{"compound": "amorphous InGaZnO4 of low density (5.24 g/cm³)", "system": "nearest metal to an H on metal at an O vacancy holding one H (charge -1; with two electrons trapped on metals)", "method": "HSE06 ΔSCF on r2SCAN geometries", "remark": "not checked against measurements; a learned potential made the glass; without the cell's charged background, about 0.2 eV higher per unit of positive charge; some sites may ionize in a larger cell; some sites include a lasting rearrangement of the glass; most sites are probably less stable than at charge +1", "Ga 2p binding energy minus its mean value in the defect-free film (averaged over 16 Ga sites) [eV]": -0.05, "Ga 2p XPS binding-energy shift from the element's average in the defect-free film (lowest of 16 sites occupied by Ga) [eV]": -0.49, "Ga 2p chemical shift with respect to the average Ga 2p binding energy in the defect-free film, highest of 16 sites where that atom is gallium [eV]": 0.58, "mean Ga 2p binding-energy shift of the 13 sites coordinated by 3 O and 1 H, referenced to the mean for Ga in the defect-free film [eV]": -0.01}
{"compound": "amorphous Ga-Zn oxide (Ga:Zn = 1:5)", "system": "Ga atom (with a share of the trapped electrons; neighbours O at 1.89, 1.90 and 2.06 Å; nearest metal Zn at 2.42 Å; 3.33 Å from the defect) at interstitial H (charge -1; as a hydroxyl; nearest metals Ga at 2.4 Å, Zn at 2.4 Å, Zn at 2.8 Å, Zn at 3.0 Å and Zn at 3.1 Å)", "method": "LAK ΔSCF on r2SCAN geometries", "remark": "not checked against measurements; a learned potential made the glass; metals trap two of the electrons, and in HSE06 such forms are almost never as stable as charge +1; includes a lasting rearrangement of the glass; without the cell's charged background, about 0.2 eV higher per unit of positive charge", "Ga 2p binding energy relative to the average for gallium in the defect-free film [eV]": -0.42}
{"compound": "amorphous oxide of In and Ga in the atomic ratio 1:5", "system": "Ga atom (with a share of the trapped electrons; neighbours O at 1.94, 1.98, 2.04 and 2.10 Å; nearest metal Ga at 2.55 Å; 1.72 Å from the defect) at an O vacancy (charge 0; the missing O was bonded to 3 Ga; nearest metals Ga at 1.4 Å, Ga at 1.7 Å, Ga at 2.8 Å, Ga at 3.1 Å and Ga at 3.3 Å)", "method": "r2SCAN ΔSCF", "remark": "not checked against measurements; a learned potential made the glass; includes a lasting rearrangement of the glass", "Ga 2p binding energy relative to the average for gallium in the defect-free film [eV]": -0.26}
{"compound": "In-Ga-Zn oxide (amorphous, 1:2:1 metal atomic ratio)", "system": "Ga atom (with a share of the trapped electrons; neighbours O at 1.93, 1.94, 1.97 and 2.06 Å; nearest metal In at 2.72 Å; 1.79 Å from the defect) at an O vacancy with one H 3.3 Å away (charge -1; as H on metal; the missing O was bonded to 2 Ga and 1 Zn; the metals nearest to the vacant site are In at 1.5 Å, Ga at 1.8 Å, Zn at 2.1 Å, In at 3.2 Å and Ga at 3.3 Å)", "method": "r2SCAN ΔSCF", "remark": "not checked against measurements; a learned potential made the glass; metals trap two of the electrons, and in HSE06 such forms are almost never as stable as charge +1; without the cell's charged background, about 0.2 eV higher per unit of positive charge", "Ga 2p binding energy relative to the average for gallium in the defect-free film [eV]": -0.58}
{"compound": "Si3N4 on the polar faces of Al0.25Ga0.75N", "system": "Ga atom (bonded to 3 N at 1.99 to 2.03 Å and 1 Si at 2.53 Å; 0.0 Å from the defect's centre; 0.5 Å into the Al0.25Ga0.75N from the interface at the metal face (0001) of Al0.25Ga0.75N) at a Ga dangling bond (backed by three N) (charge -1; 0.5 Å into the Al0.25Ga0.75N from the interface at the metal face (0001) of Al0.25Ga0.75N) in a stack", "method": "PBEsol ΔSCF on HSE06 geometries", "remark": "atoms' shifts narrowly missed their lab check; one small model of the interface; the defect has rebonded away from its first site", "ΔBE (Ga 2p, same atom, with defect minus without) [eV]": -0.40, "initial-state term of ΔEB(Ga 2p) relative to the same atom in the defect-free model [eV]": -0.26, "Ga 2p chemical shift due to final-state effects, relative to the same atom in the defect-free system [eV]": -0.14}
{"compound": "In-Ga-Zn oxide (amorphous, 2:3:1 metal atomic ratio)", "system": "Ga atom (neighbours O at 1.82, 1.89 and 1.91 Å; H at 1.57 Å; nearest metal In at 2.96 Å; 1.57 Å from the defect) at an O vacancy holding one H (charge -1; as H on metal; the missing O was bonded to 2 In, 1 Ga and 1 Zn; nearest metals In at 2.1 Å, Zn at 2.1 Å, Ga at 2.3 Å, In at 2.9 Å and Ga at 3.4 Å)", "method": "LAK ΔSCF on r2SCAN geometries", "remark": "not checked against measurements; a learned potential made the glass; it may ionize in a larger cell; metals trap two of the electrons, and in HSE06 such forms are almost never as stable as charge +1; without the cell's charged background, about 0.2 eV higher per unit of positive charge", "Ga 2p binding energy relative to the average for gallium in the defect-free film [eV]": -0.35}
{"compound": "amorphous oxide of In and Ga in the atomic ratio 1:2", "system": "Ga atom (with a share of the trapped electrons; neighbours O at 1.84, 1.89 and 2.00 Å; nearest metal Ga at 2.47 Å; 1.57 Å from the defect) at an O vacancy (charge 0; the missing O was bonded to 2 Ga; nearest metals Ga at 1.6 Å, Ga at 1.7 Å, Ga at 2.6 Å, In at 3.3 Å and In at 3.5 Å)", "method": "LAK ΔSCF on r2SCAN geometries", "remark": "not checked against measurements; a learned potential made the glass", "Ga 2p binding energy relative to the average for gallium in the defect-free film [eV]": -0.30}
{"compound": "Al₂O₃ on the cation-terminated (001) face of In₀.₅Ga₀.₅As", "system": "Ga atom (bonded to 2 O at 1.85 to 1.88 Å and 2 As at 2.43 to 2.44 Å; 1.9 Å from the defect's centre; 1.0 Å into the In0.5Ga0.5As from the interface) at an O vacancy (charge 0; at the interface) in a stack", "method": "HSE06 ΔSCF", "remark": "atoms' shifts narrowly missed their lab check; one small model of the interface; the alloy is an ordered stand-in; includes a wider rearrangement of the stack; its carriers may lie in a trap of the stack's own; atoms move off their sites", "ΔBE (Ga 2p, same atom, with defect minus without) [eV]": -0.22}
{"compound": "In-Ga-Zn oxide (amorphous, 3:1:1 metal atomic ratio)", "system": "Ga atom (with a share of the trapped electrons; neighbours O at 1.87, 1.87 and 1.93 Å; nearest metal In at 2.65 Å; 3.41 Å from the defect) at interstitial H (charge -1; as a hydroxyl; nearest metals Ga at 2.4 Å, In at 2.5 Å, In at 2.6 Å, Ga at 2.9 Å and In at 3.1 Å)", "method": "HSE06 ΔSCF on r2SCAN geometries", "remark": "not checked against measurements; a learned potential made the glass; it may ionize in a larger cell; metals trap two of the electrons, and in HSE06 such forms are almost never as stable as charge +1; includes a lasting rearrangement of the glass; without the cell's charged background, about 0.2 eV higher per unit of positive charge", "Ga 2p binding energy relative to the average for gallium in the defect-free film [eV]": -0.77}
{"compound": "amorphous oxide of Ga and Zn in the atomic ratio 2:1", "system": "Ga atom (with a share of the trapped electrons; neighbours O at 1.86, 1.86 and 1.97 Å; nearest metal Ga at 2.57 Å; 1.44 Å from the defect) at an O vacancy (charge 0; the missing O was bonded to 2 Ga and 1 Zn; nearest metals Ga at 1.4 Å, Zn at 1.7 Å, Ga at 1.8 Å, Zn at 3.3 Å and Ga at 3.5 Å)", "method": "LAK ΔSCF on r2SCAN geometries", "remark": "not checked against measurements; a learned potential made the glass", "Ga 2p binding energy relative to the average for gallium in the defect-free film [eV]": -0.32}
{"compound": "In-Ga-Zn oxide (amorphous, 1:1:2 metal atomic ratio)", "system": "Ga atom (neighbours O at 1.83, 1.84 and 1.85 Å; H at 1.62 Å; nearest metal Ga at 3.08 Å; 1.62 Å from the defect) at an O vacancy with one H 3.1 Å away (charge -1; as H on metal; the missing O was bonded to 2 Ga and 1 Zn; the metals nearest to the vacant site are In at 1.8 Å, Zn at 2.1 Å, Ga at 2.7 Å, In at 3.0 Å and Ga at 3.1 Å)", "method": "r2SCAN ΔSCF", "remark": "not checked against measurements; a learned potential made the glass; it may ionize in a larger cell; metals trap two of the electrons, and in HSE06 such forms are almost never as stable as charge +1; without the cell's charged background, about 0.2 eV higher per unit of positive charge", "Ga 2p binding energy relative to the average for gallium in the defect-free film [eV]": -0.18}
{"compound": "In-Ga-Zn oxide (amorphous, 1:3:6 metal atomic ratio)", "system": "Ga atom (neighbours O at 1.82, 1.84, 1.85 and 1.88 Å; nearest metal Zn at 2.84 Å; 3.35 Å from the defect) at an O vacancy (charge +2; the missing O was bonded to 1 Ga and 3 Zn; nearest metals Zn at 2.2 Å, Ga at 2.3 Å, Zn at 2.5 Å, Zn at 2.6 Å and Ga at 3.1 Å)", "method": "HSE06 ΔSCF on r2SCAN geometries", "remark": "not checked against measurements; a learned potential made the glass; includes a lasting rearrangement of the glass; without the cell's charged background, about 0.2 eV higher per unit of positive charge", "Ga 2p binding energy relative to the average for gallium in the defect-free film [eV]": -0.12}